Simulation summary

rev-vdW-DF2 gives one Hf atom on defect-free freestanding single-layer 1H-NbS2 (in its adsorbed configuration) a Bader charge of Hf of 1.63 e, a Hirshfeld moment of Hf of 0.00 μB, a net spin moment of 0 μB, a shortest Hf-S distance of 2.32 Å and a shortest Hf-Nb distance of 3.13 Å. r²SCAN ΔSCF on r²SCAN+rVV10 geometries gives a C atom (bonded to 3 H and C; one of 2 alike) of gaseous isobutene (isolated molecule) a core-level C 1s binding energy (from the vacuum level, calibrated to one measured line) of 290.70 eV, a core-level C 1s binding-energy shift (relative to C bonded to 4 H in gaseous CH4) of -0.14 eV, an initial-state part of the C 1s shift (relative to C bonded to 4 H in gaseous CH4) of 0.40 eV and a final-state (screening) part of the C 1s shift (relative to C bonded to 4 H in gaseous CH4) of -0.54 eV. LAK + defect scattering theory predicts that off-center Zr on Co's site in CoSi2 (space group Fm-3m, #225) (remark: not checked against measurements; may not be converged with the cell's size) has a residual resistivity in the dilute limit of 21.5 μΩ cm per at.%. r²SCAN+rVV10 predicts that tetragonal P42/nmc HfO2 with Be substituting 3.12% of the cation sites and charge-compensating vacancies on 1.56% of the O sites (polar-phase (001) in-plane lattice, ε_∥ = -2%, this phase in its lowest-energy epitaxial orientation, single quasirandom Hf31BeO63 supercell) (remark: the tetragonal cell is distorted, and is tetragonal only on average) has a mean Born effective charge of Be of 2.09 e, a mean Born effective charge of Hf of 5.20 e and a mean Born effective charge of O of -2.59 e. ωB97M-V//ωB97X-D3(BJ) gives the gas-phase ion-pair formation e⁻ + MgFCl → MgCl⁺ + F⁻ + e⁻ (remark: not checked against measurements) a thermochemical threshold energy at 0 K of 10.28 eV. transition-state theory on PBE0-D3(BJ) gives the gas-phase reaction Mo(O)HBr2 → MoOBr + HBr (remark: not checked against measurements; the saddle lies below the separated products; the products need a change of spin) a log10 of the high-pressure rate constant in s⁻¹ (200 °C) of -11.1, a log10 of the high-pressure rate constant in s⁻¹ (300 °C) of -6.7 and a log10 of the high-pressure rate constant in s⁻¹ (400 °C) of -3.7. GGA-PBEsol predicts that P21/c ZrO2 co-doped with 12.5% La and 6.25% Ce on the cation sublattice, charge-compensated by vacancies on 3.12% of O sites (fully relaxed, single Zr26La4Ce2O62 SQS) (remark: not checked against measurements) has a mean optical permittivity of 5.32. RPBE//rev-vdW-DF2 gives the step in which adsorbed RuCl2(CO)3 and adsorbed H react to give adsorbed RuCl(CO)3 and adsorbed HCl on Ru(0001) (remark: only an estimate, as no saddle converged) an activation barrier from the separately adsorbed reactants of 1.49 eV. harmonic transition-state theory on RPBE//rev-vdW-DF2 predicts that CHCNCH* → CHNCC* + H* on Al/Co-terminated CoAl(110) has a log10 of the forward rate constant in s⁻¹ (200 °C) of 2.7, a log10 of the forward rate constant in s⁻¹ (300 °C) of 4.6, a log10 of the forward rate constant in s⁻¹ (400 °C) of 5.9 and a log10 of the backward rate constant in s⁻¹ (300 °C, per site at unit coverages) of 6.0. r²SCAN-D4 on a saddle from the learned potential OrbMol-v2 predicts that the gas-phase ligand exchange Rh(acac)(cod) + Al(CH3)3 → Rh(CH3)(cod) + Al(acac)(CH3)2 (acac: acetylacetonate, cod: 1,5-cyclooctadiene) (remark: not checked against measurements; DFT didn't confirm this saddle) has a transition-state electronic energy relative to the separated reactants (singlet path, step 1 of 2) of -61.6 kJ/mol. rev-vdW-DF2 gives the step in which adsorbed MoI2 and adsorbed H react to give adsorbed MoI and adsorbed HI on Mo(111) (remark: this method puts whole depositions too far uphill) a reaction energy (each species adsorbed separately) of 2.41 eV. HSE06 (relaxed in HSE06) gives amorphous indium gallium oxide (1:5 In:Ga) with one O replaced by F (at an O site with original bond lengths of 1.84 and 1.87 Å (Ga–O) and 2.09 Å (In–O)) (remark: a learned potential made the glass; not checked against measurements; one site in one model; includes a lasting rearrangement of the glass) a reaction energy of filling the O vacancy (negative if favourable) (from ½F2, charge 0 when empty and +1 when filled, Fermi level at the conduction band minimum) of -4.04 eV and a reaction energy of filling the O vacancy (negative if favourable) (from ½F2, charge +2 when empty and +1 when filled, Fermi level at the conduction band minimum) of -5.60 eV.